Computed values

(10-10) AlNi5 surface (space group P-62m), 11.2 Å thin film by LDA => electronic density of states near the Fermi level (within about 0.2 eV) 1.591 states/eV per atom, spin polarisation in the vicinity of the Fermi level -45.05 %, maximum local spin moment 0.285 μB
SnZnRh4Sc2 (space group R-3m) by vdW-DF => electronic density of states near the Fermi level (within about 0.2 eV) 0.222 states/eV per atom